Calculated properties

DFT (LDA) run on Ta2Sn3SSe9 (space group P3m1), neutral Se vacancy (site 2 of 9), 45-atom cell finished: electronic density of states near the Fermi level (within about 0.4 eV) = 0.285 states/eV per atom
HSE06+D3(BJ) run on 2Ha-tantalum(IV) selenide, substitutional Sb impurity at the Se site (SbSe), 1 in every 16 substituted (remark: doubtful: the cells may differ in a second way, such as a distortion that only some of them made, so their differences needn't come from the stated change) finished: electronic density of states near the Fermi level (within about 0.4 eV) = 0.476 states/eV per atom
HSE03 run on rhombohedral TaSi₇C₈ (space group No. 160) finished: electronic density of states near the Fermi level (within about 0.4 eV) = 0.107 states/eV per atom
r2SCAN+D3(BJ)-ATM run on hexagonal NbAu₂ (space group No. 191), substitutional Re impurity at the Au site (ReAu), 5.56% Re-doped finished: electronic density of states near the Fermi level (within about 0.4 eV) = 0.430 states/eV per atom
DFT-PBEsol run on monoclinic Zr₃Co₈Ni (space group No. 8), neutral vacant Co site (VCo) (site 2 of 4), calculated in a cell of 36 atoms (remark: doubtful: it relaxed to a cell whose proportions differ from the given one's by over 8%) finished: electronic density of states near the Fermi level (within about 0.4 eV) = 1.343 states/eV per atom, spin polarization ratio near the Fermi energy = -38.95 %, net μ_spin per cell = 17.42 μB, maximum site-projected spin moment = 1.043 μB
v2-sregTM run on triclinic Sr₂CaPt₆PdB₂ (space group No. 2), neutral vacant Pt site (VPt), calculated in a cell of 36 atoms finished: electronic density of states near the Fermi level (within about 0.4 eV) = 0.260 states/eV per atom
DFT-PBEsol run on enargite-type Cu₃SbS₄, substitutional As impurity at the S site (AsS) (site 2 of 3), 1 in every 16 substituted finished: electronic density of states near the Fermi level (within about 0.4 eV) = 0.371 states/eV per atom
DFT-PBEsol run on NiVO4 (space group Imma), Sn substituting for V, 1 in 6 (remark: doubtful: the moment doesn't fit the electron count, so bands are partly filled on this k-mesh) finished: electronic density of states near the Fermi level (within about 0.4 eV) = 0.442 states/eV per atom, spin polarization ratio near the Fermi energy = 9.13 %, net μ_spin per cell = 1.341 μB, maximum site-projected spin moment = 0.332 μB
rMS-RPBEl run on trigonal HfTa₃C₂ (space group No. 164), substitutional Zr impurity at the Hf site (ZrHf), 1 in every 6 substituted finished: electronic density of states near the Fermi level (within about 0.4 eV) = 0.506 states/eV per atom
DFT (LDA) run on trigonal NiAgAl₃ (space group No. 156), neutral vacant Ag site (VAg), calculated in a cell of 45 atoms finished: electronic density of states near the Fermi level (within about 0.4 eV) = 0.226 states/eV per atom
DFT-PBEsol run on hexagonal Ni₂Si₃ (space group No. 194) finished: electronic density of states near the Fermi level (within about 0.4 eV) = 0.283 states/eV per atom
vdW-DF run on tetragonal TiTaCo₂Al₄ (space group No. 99), neutral Ti-on-Ta antisite (TiTa), calculated in a cell of 32 atoms finished: electronic density of states near the Fermi level (within about 0.4 eV) = 0.716 states/eV per atom
DFT-HSE06 run on orthorhombic NbWRuCo₅ (space group No. 25) finished: electronic density of states near the Fermi level (within about 0.4 eV) = 0.372 states/eV per atom
PBEsol+SOC run on hexagonal Mg₁₅Mn (space group No. 187), neutral vacant Mg site (VMg) (site 2 of 5), calculated in a cell of 48 atoms finished: electronic density of states near the Fermi level (within about 0.4 eV) = 0.459 states/eV per atom, net μ_spin per cell = 11.29 μB, maximum site-projected spin moment = 3.671 μB, largest magnitude of the atomic orbital moment μL = 0.024 μB
DFT-HSE06 run on rhombohedral Ti₃CrN₄ (space group No. 166) finished: electronic density of states near the Fermi level (within about 0.4 eV) = 0.252 states/eV per atom, spin polarization ratio near the Fermi energy = -25.02 %, maximum site-projected spin moment = 2.405 μB
mBEEF run on MgRuPb2O6 (space group C2/m) finished: electronic density of states near the Fermi level (within about 0.4 eV) = 0.242 states/eV per atom, spin polarization ratio near the Fermi energy = 63.22 %, maximum site-projected spin moment = 1.535 μB